First-principles data

Compound & Case & Functional & Remark & Initial-state O 1s binding-energy shift (relative to its element's mean in the defect-free film) [eV] & Initial-state O 1s binding-energy shift (relative to the same atom without the defect) [eV] \\
\hline
amorphous In-Ga-Zn oxide (In:Ga:Zn = 2:1:1) & O atom (bonded to 2 In and 1 Ga; 3.18 Å from the defect) at an O vacancy (charge 0; the missing O was bonded to 2 Ga and 1 Zn; nearest metals Ga at 1.4 Å, Ga at 1.5 Å, Zn at 2.1 Å, Ga at 2.8 Å and Ga at 3.7 Å) & DFT (r2SCAN) & not checked against measurements; a learned potential made the glass; with the core hole its sign may differ & -0.25 & -0.27 \\